First-principles data

Au3 Cu1 Mn2 (Cmmm) by PET-OMat-S (machine-learned potential) (remark: doubtful: it relaxed to a cell whose proportions differ from the given one's by over 8%) => bulk modulus B0 121 GPa
L12 Cu3Ag (Pm-3m) by PBEsol => bulk modulus B0 151 GPa
Cu2 Si2 U1 (P4/nmm) by PET-OMat-S (machine-learned potential) => bulk modulus B0 120 GPa
MnNiP (P4/nmm) by MACE-MPA-0 (machine-learned potential) => bulk modulus B0 134 GPa